Calculated properties

- ordered PbS₀.₅Se₀.₅ (No. 12): DFT-LDA shear modulus (Hill average) 32.78 GPa, Young's modulus (Hill average) 83.63 GPa, Poisson's ratio (Hill average) 0.276, longitudinal speed of sound in a polycrystal 3.564 km/s, transverse speed of sound in a polycrystal 1.983 km/s, elastic Debye temperature 221.4 K
- SnSi₅Ge₆ (No. 6): PET-MAD-S 1.6 (machine-learned potential) shear modulus (Hill average) 42.20 GPa, Young's modulus (Hill average) 106.2 GPa
- Cd3HgSe2S2 (Pm): PET-MAD-S 1.6+D3(BJ) (machine-learned potential) shear modulus (Hill average) 14.42 GPa, Young's modulus (Hill average) 39.82 GPa, highest zone-centre vibration of the computed cell 273.4 cm⁻¹, energy of mixing from Cd3HgSe4 and Cd3HgS4 in the Pm structure 3.113 meV/atom
- BeTiNi2 (P4/mmm): PET-OMat-S (machine-learned potential) shear modulus (Hill average) 71.18 GPa, Young's modulus (Hill average) 186.4 GPa, elastic constant C11 216.6 GPa, elastic constant C12 132.2 GPa, elastic constant C13 128.2 GPa, elastic constant C33 261.9 GPa
- intermetallic Ta₂W₃Mo₂ (No. 42): PET-OMat-S (machine-learned potential) shear modulus (Hill average) 96.36 GPa, Young's modulus (Hill average) 256.2 GPa, Poisson's ratio (Hill average) 0.329
- indium aluminum sulfide InAlS₃ (No. 8): PET-OMAD-S (machine-learned potential) shear modulus (Hill average) 28.56 GPa, Young's modulus (Hill average) 74.86 GPa, highest zone-centre vibration of the computed cell 438.4 cm⁻¹
- SnSi₄Ge₂C₃ (No. 44): PET-OMAD-S (machine-learned potential) shear modulus (Hill average) 70.87 GPa, Young's modulus (Hill average) 178.6 GPa, highest zone-centre vibration of the computed cell 734.3 cm⁻¹, energy of mixing from SnSi4Ge5 and SnSi4C5 in the Imm2 structure 293.4 meV/atom
- indium gallium aluminum arsenide InGaAlAs₃ (No. 44): PET-OMat-S (machine-learned potential) shear modulus (Hill average) 32.61 GPa, Young's modulus (Hill average) 82.28 GPa